Calculations on Al substituting for V in V3Co (space group Pm-3n) (1 in 24) with HSE yield a D(E) averaged from about 0.4 eV below to about 0.4 eV above E$_{F}$ of 0.478 states/eV per atom.